K2SnS3 (Cmc21); r²SCAN; ε$_{inf}$: 3.94